DFT results

| Compound | Space group | Theory | Remark | ω_max(Γ) [1/cm] |
|---|---|---|---|---|
| TiZn | P4/nmm | HSE06 | without LO-TO splitting | 266 |